{"compound": "V2NbFe", "space_group": "Fm-3m", "method": "WC", "density of states within about 0.2 eV of the Fermi energy [states/eV per atom]": 0.682, "Fermi-surface average of vF [10⁵ m/s]": 3.997}
{"compound": "CaSc2Te3", "space_group": "P-3m1", "method": "DFT-PBEsol", "C33 [GPa]": 86.38, "C44 [GPa]": 46.94, "isotropically averaged Drude plasma energy [eV]": 3.010, "ab-plane unscreened plasma frequency [eV]": 3.534, "c-axis Drude plasma frequency [eV]": 1.486, "directionally averaged resistivity–mean free path product [10⁻¹⁶ Ω m²]": 26.84}
{"compound": "Co2FeSi", "space_group": "Fm-3m", "system": "-3.6% uniaxial strain along [001], other dimensions held", "method": "DFT-HSE06", "computed bandgap [eV]": 0.00}
{"compound": "tetragonal Rb2Cd2F4BrCl", "space_group": "I4mm", "system": "at 1 GPa", "method": "DFT-PBEsol", "cell volume per atom [Å^3/atom]": 22.5}
{"compound": "monoclinic Cu2HfSe3", "space_group": "P21/m", "system": "on the lattice of Cu2HfS3", "method": "DFT-PBEsol", "density of states within about 0.4 eV of the Fermi energy [states/eV per atom]": 0.094}
{"compound": "tetragonal HfO2", "space_group": "P42/nmc", "system": "-3.6% biaxial strain in the (001) plane", "method": "HSE06+BSE", "BSE refractive index at 589 nm": 2.247, "measured": "unstrained HfO2 (phase not stated): refractive index 2.122 (at 589 nm)"}
{"compound": "triclinic Ta4Co7Rh", "space_group": "P-1", "method": "SevenNet-0 (machine-learned potential)", "polycrystalline shear wave velocity [km/s]": 1.928, "Debye temperature from elastic constants [K]": 275.5}
{"compound": "triclinic CsK3H4O4", "space_group": "P1", "method": "DFT (LDA)", "remark": "doubtful", "harmonic mean of the directional hole effective masses [m₀]": 2.679}
{"compound": "monoclinic Mg8SeSTe6", "space_group": "Pm", "system": "+2% uniaxial strain along [010], other dimensions held", "method": "DFT-PBEsol", "remark": "without LO-TO splitting", "highest Γ-point phonon frequency [cm-1]": 305}
{"compound": "tetragonal Ca4BiTe2Br", "space_group": "I4/mmm", "system": "at 1.5 GPa", "method": "DFT-HSE06", "unit cell dimension a [Å]": 6.269, "c-axis lattice parameter [Å]": 12.67, "ρ_calc [g/cc]": 4.696, "average nearest-neighbour interatomic distance [Å]": 3.114, "d_min(Br–first shell) [Å]": 3.135, "longest Br bond length in the first coordination shell [Å]": 3.257}
{"compound": "monoclinic GaBr2", "space_group": "C2/m", "method": "rVV10", "mean nearest-neighbour distance of Br [Å]": 2.443}
{"compound": "orthorhombic AgGaSTe", "space_group": "I212121", "method": "TASK", "computed min. direct gap [eV]": 1.728}
{"compound": "Si4GeC3", "space_group": "P-43m", "system": "+0.8% biaxial strain in the (001) plane", "method": "DFT-PBEsol", "computed bandgap [eV]": 0.00}
{"compound": "rhombohedral In2Ga3As4Sb", "space_group": "R3m", "system": "+1% biaxial strain in the (0001) plane", "method": "DFT-PBEsol", "lowest zone-centre optic mode frequency (negative when imaginary) [cm-1]": 28.52}
{"compound": "orthorhombic Ga5N4P", "space_group": "Imm2", "method": "PET-OMAD-S (machine-learned potential)", "bulk modulus K [GPa]": 148}
{"compound": "orthorhombic Cs2Pd3Se4", "space_group": "Fmmm", "method": "DFT-HSE06", "computed min. direct gap [eV]": 2.214}
{"compound": "rhombohedral ordered Sn0.125Si0.875C", "space_group": "R3m", "method": "DFT-PBEsol", "lowest zone-centre optic mode frequency (negative when imaginary) [cm-1]": 76.90, "isotropic average of the lattice thermal conductivity tensor at 300 K [W m⁻¹ K⁻¹]": 152.5, "lattice thermal conductivity perpendicular to the c axis at 300 K [W m⁻¹ K⁻¹]": 201.5, "lattice thermal conductivity in the c direction at 300 K [W m⁻¹ K⁻¹]": 54.30, "average lattice thermal conductivity of the isotopically pure crystal at 300 K [W m⁻¹ K⁻¹]": 186.5}
{"compound": "cubic YAlF6", "space_group": "Fm-3m", "system": "-3% biaxial strain in the (001) plane", "method": "revTPSS", "ΔE vs. the undeformed cell [meV per atom]": 28.43, "⟨σ∥⟩ (tension positive) [GPa]": -9.312}
{"compound": "hexagonal Ti3Cu4Sn2", "space_group": "P-62m", "method": "DFT-PBEsol", "cell volume per atom [Å^3/atom]": 15.6}
{"compound": "monoclinic ordered Sn0.75Si0.25O2", "space_group": "C2/m", "method": "DFT-r2SCAN", "cell volume per atom [Å^3/atom]": 10.9}
{"compound": "AgZnSbO4", "space_group": "I-4", "method": "v2-sregTM", "electron effective mass [m₀]": 0.27}
{"compound": "ZrIrSb", "space_group": "F-43m", "system": "-3.6% biaxial strain in the (001) plane", "method": "DFT (LDA)", "cell volume per atom [Å^3/atom]": 19.5}
{"compound": "Ti5S4", "space_group": "I4/m", "method": "DFT-HSE06", "computed bandgap [eV]": 0.00}
{"compound": "tetragonal Mg3TiIr4", "space_group": "P4/mmm", "method": "DFT-r2SCAN", "resistivity ρ at 300 K [micro-ohm cm]": 4.9}
{"compound": "triclinic MgBi4O8", "space_group": "P-1", "method": "HISS", "cell volume per atom [Å^3/atom]": 15.0}
{"compound": "orthorhombic NiCuAl", "space_group": "Cmcm", "system": "+2.4% biaxial strain in the (010) plane", "method": "DFT (LDA)", "density of states within about 0.2 eV of the Fermi energy [states/eV per atom]": 0.300, "ΔE vs. the undeformed cell [meV per atom]": 11.18, "⟨σ∥⟩ (tension positive) [GPa]": 6.386}
{"compound": "InAl2P2Sb", "space_group": "I-4m2", "method": "DFT-PBEsol", "electron effective mass [m₀]": 0.19}
{"compound": "rhombohedral Al5P2As2Bi", "space_group": "R3m", "system": "-1.5% biaxial strain in the (0001) plane, other dimensions held", "method": "HSEsol", "density of states within about 0.2 eV of the Fermi energy [states/eV per atom]": 0.050, "ΔE vs. the undeformed cell [meV per atom]": 6.155, "⟨σ∥⟩ (tension positive) [GPa]": -2.850}
{"compound": "hexagonal SrPt3In2", "space_group": "P6/mmm", "method": "DFT-r2SCAN", "remark": "without LO-TO splitting", "highest Γ-point phonon frequency [cm-1]": 213}
{"compound": "tetragonal Ti2Pt2NiCuAl2", "space_group": "P-4m2", "system": "-3% uniaxial strain along [001]", "method": "DFT-r2SCAN", "lowest zone-centre optic mode frequency (negative when imaginary) [cm-1]": -36.34}
{"compound": "monoclinic Sc2InAlN4", "space_group": "C2/m", "system": "-2.4% uniaxial strain along [100]", "method": "DFT-PBEsol", "cell volume per atom [Å^3/atom]": 10.7}
{"compound": "monoclinic NaSbO2", "space_group": "C2/c", "method": "MACE-MPA-0+D3(BJ) (machine-learned potential)", "remark": "doubtful: it relaxed to a cell whose proportions differ from the given one's by over 8%", "lowest zone-centre optic mode frequency (negative when imaginary) [cm-1]": 87.51}